- NbTi2NiN5 [C2/m, no. 12]: r2SCAN formation energy from the elements -1.1 eV per atom
- GaCu2Ba3 [P6_3/mmc, no. 194]: r2SCAN formation energy from the elements -0.1 eV per atom
- A15 SnTa3: r2SCAN formation energy from the elements -0.1 eV per atom
- Fe4AgF14 [P2_1/m, no. 11]: r2SCAN+U formation energy from the elements -2.4 eV per atom
- Mn4La2GeSiC2 [Amm2, no. 38]: r2SCAN formation energy from the elements -0.4 eV per atom
- BeCN2 [R-3m, no. 166]: r2SCAN formation energy from the elements -0.3 eV per atom
- AuCa4Sb3 [P2_1/m, no. 11]: r2SCAN formation energy from the elements -1.1 eV per atom
- Hf4VC3P2 [P-3m1]: r2SCAN formation energy from the elements -1.1 eV per atom
- AlZn2Ni [P2/m, no. 10]: r2SCAN formation energy from the elements -0.3 eV per atom
- TiCuSbS4 [P3m1, no. 156]: r2SCAN+rVV10 formation energy from the elements -0.8 eV per atom
- SnMgLa2Te6 [Pm, no. 6]: r2SCAN+rVV10 formation energy from the elements -1.2 eV per atom
- OsTiBiO6 [P2_1, no. 4]: HSE06 formation energy from the elements -1.7 eV per atom